First-principles data

According to PBEsol, Nb1 O6 Sb1 Sr2 (I4/m) has a cell volume per atom of 14.1 Å3/atom. At the PBEsol level, Li2TaNbO6 (R3) shows a cell volume per atom of 11.1 Å3/atom.